Computed values

RPBE gives a W substitutional on Al in CuAl (C2/m, No. 12) (the 4i Al site whose nearest neighbor is Cu at 2.43 Å, cell with β = 125°) (remark: not checked against measurements) a defect formation energy relative to the lowest-energy W site at the Cu-rich limit where a native defect becomes spontaneous of 0.97 eV, a defect formation energy relative to the lowest-energy W site at the Al-rich limit where a native defect becomes spontaneous of 1.77 eV and a formation energy relative to the most stable W site, at the midpoint of the chemical potential range of 1.37 eV.